Relaxed structures from a DFT study of interstitial F near the interface of amorphous HfO2 on amorphous InGaZn4O7

They can include metastable forms and reference structures, such as a clean host or a free molecule. Learned potentials proposed many of the starting structures, and made any amorphous part.

A periodic cell (FGa11Hf40In11O157Zn44, charge -1), relaxed in HSE06:
264
Lattice="11 0 0 0 11 0 0 0 26.5684" pbc="T T T"
O 4.381 8.607 0.132
O 10.951 7.116 0.548
O 2.937 6.486 0.652
In 1.483 2.515 0.828
O 6.765 8.952 0.914
O 9.712 9.496 0.883
Zn 0.161 10.784 1.04
Zn 7.336 7.088 1.091
O 6.159 5.536 1.322
Zn 5.91 1.765 1.402
Zn 2.851 8.367 1.437
O 1.306 4.472 1.453
O 1.844 9.952 1.537
O 5.149 10.958 1.519
In 7.978 10.49 1.57
O 10.877 1.585 2.008
Zn 4.416 6.039 1.963
Zn 3.314 0.059 2.164
Zn 10.169 7.922 2.172
O 7.83 1.409 2.295
O 2.633 1.869 2.454
Zn 5.524 9.139 2.489
O 5.428 3.186 2.598
O 8.896 4.106 2.67
Zn 6.915 4.354 2.695
Ga 9.31 2.347 2.75
O 8.434 7.227 2.77
O 4.222 7.804 2.884
Zn 1.49 5.166 3.196
O 3.471 5.404 3.599
O 7.036 9.941 3.573
Zn 0.995 1.839 3.702
In 3.751 3.198 3.72
O 0.122 6.49 3.66
O 10.253 9.155 3.919
O 3.969 10.589 4.027
In 9.048 5.686 4.1
Zn 5.77 0.199 4.413
O 1.739 3.517 4.419
Zn 8.206 8.652 4.397
O 9.963 1.868 4.489
O 7.098 4.867 4.618
Ga 3.609 7.03 4.606
O 2.184 8.349 4.585
Zn 10.136 10.932 4.715
Ga 0.403 7.939 4.771
O 5.021 2.068 5.043
O 1.264 0.295 5.082
Ga 2.724 10.025 5.176
Zn 6.379 3.351 5.492
O 8.279 7.183 5.647
O 5.039 7.373 5.713
O 10.04 4.94 5.834
Zn 1.043 4.671 5.885
Zn 9.564 3.043 6.086
Zn 6.522 6.136 6.072
O 8.894 10.418 6.107
O 2.374 6.084 6.204
O 5.988 10.832 6.407
Ga 1.193 1.33 6.64
O 0.088 7.937 6.577
O 7.769 2.407 6.73
Zn 4.677 1.323 6.78
Zn 5.302 8.944 6.839
Ga 7.669 0.498 6.935
O 0.468 2.974 6.902
O 5.357 4.492 6.883
O 3.256 9.482 6.898
In 9.456 6.559 7.282
O 2.859 1.106 7.379
Zn 3.715 5.331 7.429
Zn 10.162 9.559 7.356
Zn 2.021 7.688 7.537
O 0.138 0.261 7.706
O 7.62 5.546 7.971
In 6.555 3.691 8.448
O 6.276 8.354 8.434
O 5.229 2.031 8.529
Ga 2.67 10.464 8.496
O 7.698 0.248 8.741
Zn 0.653 3.878 8.696
O 10.692 5.571 8.657
O 3.526 6.9 8.732
O 9.372 8.375 8.74
O 2.608 4.171 8.882
O 1.487 9.079 8.902
Zn 3.322 2.388 9.226
Ga 0.258 0.912 9.435
Zn 5.764 0.499 9.573
In 6.742 6.519 9.593
O 4.189 10.269 9.634
Zn 4.575 8.336 9.709
O 2.063 0.825 9.804
O 10.683 2.583 9.769
In 7.711 9.348 9.86
O 5.38 4.946 10.042
In 10.896 8.925 10.266
Zn 8.25 1.357 10.397
O 7.35 3.138 10.398
In 3.344 5.581 10.375
Ga 10.251 5.938 10.366
O 10.123 10.866 10.362
O 8.442 6.122 10.832
O 6.258 8.054 10.943
O 0.53 7.104 11.034
O 4.014 2.201 11.092
O 6.913 10.995 11.082
Zn 5.562 3.39 11.412
O 3.782 7.383 11.523
O 9.016 8.857 11.506
In 3.363 0.105 11.558
Zn 8.466 4.282 11.579
O 10.487 4.584 11.613
Zn 10.745 2.65 11.73
O 1.588 10.018 11.958
O 2.496 4.791 12.102
Zn 2.141 8.213 12.065
O 9.08 1.591 12.2
Zn 9.517 10.629 12.269
Zn 2.686 2.767 12.466
Zn 8.342 7.365 12.556
Ga 5.205 8.031 12.611
O 4.742 9.838 12.61
Zn 0.757 5.726 12.682
O 0.95 1.986 13.028
Zn 6.426 10.799 12.951
O 5.184 4.068 13.23
O 6.567 7.016 13.416
O 3.645 0.998 13.498
O 8.266 4.059 13.494
O 1.542 7.305 13.628
O 6.444 1.663 13.662
Ga 8.196 2.22 13.747
Zn 3.506 5.024 13.825
Zn 1.052 10.912 13.755
O 9.587 6.568 13.87
O 10.245 9.905 13.891
Zn 6.586 5.084 13.996
Zn 10.76 8.039 14.306
O 7.19 9.579 14.295
O 2.928 3.238 14.437
F 0.452 4.75 14.382
O 4.53 8.153 14.589
Zn 4.091 10.308 14.598
Hf 4.77 2.277 14.699
O 2.219 9.782 14.946
O 9.103 1.26 14.968
Hf 1.028 2.732 15.081
Hf 9.309 5.083 15.336
Hf 2.584 7.743 15.368
Hf 8.774 10.259 15.416
O 3.077 5.796 15.537
Hf 6.564 7.821 15.523
O 0.959 0.878 15.607
O 7.343 5.899 15.618
O 10.247 3.295 15.803
O 4.839 0.706 15.993
O 7.864 3.685 16.08
O 5.009 3.795 16.097
O 0.656 7.769 16.089
O 8.473 8.286 16.166
O 10.334 9.887 16.619
O 7.669 0.409 16.705
O 1.853 3.318 16.87
Hf 1.35 10.279 16.897
Hf 8.882 2.181 17.016
O 5.407 6.578 16.991
O 5.873 9.11 16.969
O 9.76 5.917 17.101
O 2.933 8.751 17.147
Hf 3.366 4.655 17.206
Hf 6.589 4.707 17.376
Hf 10.167 7.922 17.462
Hf 5.898 0.067 17.664
O 1.938 0.707 18.106
O 10.151 0.989 18.232
Hf 4.497 7.939 18.156
O 7.374 2.84 18.32
O 10.198 3.486 18.338
O 3.01 6.262 18.431
Hf 0.884 2.315 18.547
O 4.901 4.274 18.543
O 0.515 9.225 18.59
O 7.655 5.849 18.77
O 8.851 8.643 18.947
O 4.706 9.898 18.939
O 7.376 0.163 19.146
O 5.106 1.521 19.21
O 0.195 6.686 19.247
O 2.303 3.827 19.256
Hf 9.524 5.131 19.254
Hf 9.285 10.643 19.529
O 5.611 7.449 19.836
Hf 4.178 3.247 20.119
Hf 1.797 5.68 20.128
Hf 7.185 2.012 20.255
Hf 7.66 7.698 20.277
Hf 1.087 8.847 20.414
O 0.607 2.017 20.539
O 8.542 3.718 20.537
Hf 4.371 10.987 20.544
O 2.395 10.353 20.596
O 8.962 1.178 20.787
O 10.889 4.678 20.834
O 2.662 7.563 20.753
O 8.945 6.434 20.991
O 10.827 10.357 21.01
O 5.88 3.389 21.142
O 3.33 1.677 21.172
O 3.56 4.995 21.233
O 8.325 9.53 21.305
O 6.126 0.549 21.468
Hf 9.964 2.768 21.585
Hf 4.694 7.357 21.676
Hf 1.572 0.769 21.848
O 4.71 9.433 21.864
O 10.951 7.958 22.047
O 6.698 7.978 22.158
O 1.386 5.891 22.359
Hf 10.187 5.89 22.508
O 7.866 2.499 22.749
O 5.764 5.873 22.66
Hf 6.588 10.04 22.693
Hf 9.884 9.842 22.832
O 1.714 3.192 22.939
O 10.823 1.144 22.961
Hf 6.56 4.045 22.977
O 1.551 9.721 22.975
Hf 2.925 4.628 23.16
O 10.287 3.919 23.256
O 3.582 7.281 23.375
Hf 1.553 7.693 23.418
O 8.268 5.46 23.478
O 4.619 3.473 23.642
O 8.28 10.845 23.585
O 2.395 0.957 23.766
O 8.86 8.22 23.764
Hf 7.1 7.072 24.085
O 5.719 0.594 24.26
Hf 0.499 2.469 24.496
O 10.985 6.724 24.487
O 6.059 8.89 24.498
Hf 7.761 1.484 24.656
O 10.757 9.681 24.752
Hf 4.061 1.863 24.853
Zn 9.111 4.119 24.935
O 2.471 5.659 24.868
O 7.159 3.554 24.999
Hf 1.82 10.425 24.969
O 9.532 2.08 25.164
O 2.148 8.416 25.241
O 5.596 6.125 25.268
Hf 3.901 7.157 25.466
O 2.372 2.904 25.555
Hf 9.855 8.091 25.632
O 3.645 0.008 25.761
O 10.972 4.105 25.762
O 8.19 7.007 25.905
O 0.827 0.873 26.046
Hf 5.545 10.172 26.058
O 7.253 0.384 26.338
Zn 5.878 4.393 26.26
O 5.058 2.604 26.396
Hf 1.087 5.643 26.391

A periodic cell (FGa11Hf40In11O157Zn44, charge -1), relaxed in HSE06:
264
Lattice="11 0 0 0 11 0 0 0 26.5684" pbc="T T T"
O 4.398 8.61 0.14
O 10.969 7.113 0.555
O 2.949 6.484 0.663
In 1.48 2.51 0.833
O 6.789 8.954 0.905
O 9.727 9.493 0.887
Zn 0.175 10.78 1.041
Zn 7.357 7.085 1.094
O 6.174 5.534 1.322
Zn 5.919 1.777 1.405
Zn 2.861 8.367 1.433
O 1.302 4.468 1.452
O 1.863 9.957 1.533
O 5.172 10.965 1.519
In 7.995 10.498 1.562
O 10.881 1.579 2.018
Zn 4.429 6.032 1.964
Zn 3.332 0.064 2.161
Zn 10.177 7.915 2.175
O 7.835 1.415 2.294
O 2.637 1.87 2.462
Zn 5.547 9.139 2.478
O 5.427 3.2 2.599
O 8.907 4.107 2.692
Zn 6.928 4.359 2.699
Ga 9.317 2.347 2.762
O 8.443 7.226 2.781
O 4.243 7.807 2.88
Zn 1.489 5.165 3.194
O 3.47 5.416 3.61
O 7.055 9.941 3.568
Zn 1 1.84 3.711
In 3.75 3.206 3.723
O 0.126 6.486 3.669
O 10.267 9.156 3.925
O 3.982 10.585 4.021
In 9.055 5.691 4.125
Zn 5.786 0.21 4.389
O 1.741 3.525 4.429
Zn 8.22 8.651 4.409
O 9.972 1.867 4.501
O 7.103 4.872 4.623
Ga 3.636 7.05 4.591
O 2.193 8.341 4.593
Zn 10.142 10.93 4.73
Ga 0.407 7.935 4.777
O 5.018 2.067 5.038
O 1.278 0.3 5.098
Ga 2.735 10.024 5.171
Zn 6.37 3.356 5.482
O 8.288 7.184 5.667
O 5.054 7.382 5.711
Zn 1.05 4.676 5.906
O 10.047 4.952 5.865
Zn 9.571 3.052 6.093
Zn 6.534 6.14 6.085
O 8.908 10.415 6.124
O 2.376 6.081 6.268
O 6.015 10.842 6.381
O 0.082 7.923 6.578
Ga 1.189 1.341 6.653
O 7.774 2.416 6.73
Zn 4.677 1.3 6.769
Zn 5.355 8.977 6.776
Ga 7.687 0.503 6.949
O 0.467 2.985 6.92
O 5.364 4.508 6.874
O 3.292 9.499 6.884
In 9.463 6.566 7.331
O 2.855 1.123 7.408
Zn 10.19 9.559 7.379
Zn 3.716 5.301 7.469
Zn 1.993 7.658 7.551
O 0.115 0.293 7.717
O 7.625 5.54 7.983
In 6.582 3.669 8.413
O 6.339 8.348 8.38
O 5.251 2.024 8.493
Ga 2.66 10.45 8.474
Zn 0.638 3.885 8.72
O 10.664 5.563 8.744
O 7.701 0.26 8.753
O 3.5 6.907 8.836
O 9.392 8.386 8.757
O 1.45 9.086 8.837
O 2.61 4.142 8.863
Zn 3.321 2.352 9.201
Ga 0.243 0.916 9.453
Zn 4.639 8.357 9.516
Zn 5.73 0.54 9.628
In 6.737 6.463 9.619
O 4.187 10.25 9.59
O 2.041 0.761 9.833
O 10.704 2.589 9.823
In 7.704 9.344 9.818
O 5.345 4.898 9.988
In 10.938 8.94 10.31
Zn 8.254 1.366 10.427
O 7.378 3.139 10.38
In 3.296 5.514 10.408
O 10.11 10.868 10.388
Ga 10.264 5.919 10.477
O 8.419 6.117 10.883
O 6.071 7.977 10.887
O 4.077 2.071 11.017
O 0.513 7.121 11.07
O 6.911 10.99 11.088
Zn 5.579 3.336 11.32
O 8.928 8.859 11.503
In 3.3 10.981 11.538
Zn 8.398 4.282 11.669
O 10.405 4.553 11.724
Zn 10.768 2.629 11.789
O 1.565 9.794 11.937
O 2.3 4.599 12.013
O 3.695 6.931 12.02
Zn 2.034 7.947 12.2
Zn 9.396 10.629 12.242
O 9.07 1.617 12.283
Zn 2.763 2.677 12.397
O 4.695 9.746 12.518
Zn 8.244 7.381 12.56
Ga 5.129 7.962 12.624
Zn 6.328 10.79 12.931
O 1.035 1.849 12.981
O 5.167 3.982 13.092
Zn 0.537 5.432 13.089
O 6.498 7.004 13.442
O 3.707 0.936 13.452
Zn 3.555 5.156 13.466
O 8.15 4.113 13.584
Zn 1.046 10.875 13.717
O 6.532 1.61 13.77
O 1.356 7.09 13.798
Ga 8.251 2.286 13.855
O 9.533 6.66 13.872
O 10.176 10.016 13.889
Zn 6.417 5.039 14.09
Zn 10.695 8.15 14.28
O 7.138 9.6 14.257
O 2.971 3.248 14.372
O 10.928 4.257 14.648
Zn 4.043 10.272 14.644
Hf 4.808 2.256 14.669
O 4.497 8.286 14.705
O 2.177 9.714 14.917
Hf 1.177 2.723 15.012
O 9.278 1.545 15.176
O 3.558 5.867 15.219
Hf 9.284 5.282 15.371
Hf 8.69 10.378 15.362
Hf 2.504 7.637 15.469
Hf 6.462 7.86 15.519
O 0.95 0.878 15.586
O 7.283 5.926 15.638
O 5.214 3.812 15.936
O 4.737 0.729 16.023
O 0.529 8.203 16.088
O 8.442 8.391 16.078
O 8.222 3.791 16.26
O 7.479 0.53 16.514
F 1.654 6.009 16.614
O 10.108 10.146 16.721
O 1.964 3.297 16.808
Hf 1.238 10.276 16.837
Hf 3.38 4.824 16.992
O 5.395 6.59 17.038
O 5.869 9.139 16.993
O 9.794 6.098 17.141
Hf 8.729 2.076 17.221
O 2.864 8.707 17.215
Hf 6.595 4.714 17.377
Hf 10.015 8.103 17.422
Hf 5.826 0.096 17.654
O 10.297 3.565 18.029
O 1.891 0.69 18.071
Hf 4.481 7.942 18.209
O 7.239 2.866 18.324
O 10.135 1.121 18.356
O 4.832 4.208 18.387
Hf 0.933 2.337 18.517
O 3.196 6.248 18.546
O 0.279 9.395 18.64
O 7.68 5.794 18.765
O 8.717 8.672 18.923
O 7.504 0.293 18.977
O 4.721 9.895 18.967
O 5.1 1.484 19.213
Hf 9.559 5.095 19.191
O 2.271 3.802 19.301
O 0.375 6.872 19.415
Hf 9.371 10.616 19.543
O 5.651 7.456 19.866
Hf 4.178 3.241 20.032
Hf 1.894 5.686 20.123
Hf 7.199 1.97 20.296
Hf 7.667 7.688 20.314
O 8.651 3.604 20.354
Hf 1.048 8.749 20.367
O 0.615 1.983 20.524
O 2.394 10.304 20.569
Hf 4.352 10.968 20.563
O 10.912 4.663 20.758
O 2.72 7.589 20.792
O 8.966 1.097 20.857
O 8.99 6.394 20.933
O 10.869 10.323 21.047
O 3.328 1.669 21.15
O 5.894 3.408 21.081
O 3.612 4.983 21.229
O 8.354 9.506 21.297
O 6.164 0.505 21.427
Hf 9.999 2.716 21.564
Hf 4.7 7.374 21.691
Hf 1.583 0.714 21.819
O 4.719 9.439 21.907
O 10.955 7.964 22.075
O 6.72 7.978 22.184
O 1.41 5.891 22.344
Hf 10.238 5.868 22.449
O 7.859 2.524 22.669
O 5.776 5.878 22.667
Hf 6.604 10.029 22.713
Hf 9.896 9.858 22.847
Hf 6.537 4.048 22.947
O 10.847 1.129 22.953
O 1.742 3.221 22.964
O 1.603 9.717 23.002
O 10.308 3.909 23.203
Hf 2.961 4.644 23.151
O 8.301 5.478 23.438
O 3.599 7.256 23.393
Hf 1.573 7.698 23.42
O 4.636 3.459 23.629
O 8.289 10.874 23.568
O 2.393 0.966 23.764
O 8.85 8.261 23.798
Hf 7.128 7.061 24.1
O 5.734 0.585 24.237
Hf 0.534 2.46 24.481
O 0.005 6.723 24.486
O 6.073 8.883 24.512
Hf 7.76 1.5 24.644
Hf 4.065 1.861 24.848
O 10.779 9.682 24.756
Zn 9.138 4.133 24.879
O 2.498 5.642 24.882
O 7.177 3.568 24.954
Hf 1.839 10.421 24.975
O 9.54 2.092 25.115
O 5.615 6.124 25.277
O 2.165 8.408 25.253
Hf 3.916 7.151 25.478
O 2.4 2.887 25.577
Hf 9.876 8.085 25.631
O 10.993 4.101 25.732
O 3.667 0.009 25.757
O 8.22 6.979 25.913
O 0.831 0.873 26.047
Hf 5.565 10.171 26.056
Zn 5.907 4.392 26.25
O 7.278 0.389 26.319
O 5.104 2.597 26.376
Hf 1.097 5.639 26.382
